| Formula | Symmetry | Method | Surface energy [J/m²] |
|---|---|---|---|
| monoclinic N3Y2Zr (10-1) | #12 | DFT (r2SCAN) | 1.3 |
| cubic OTi3Zn2 (111) | #213 | DFT (r2SCAN) | 2.0 |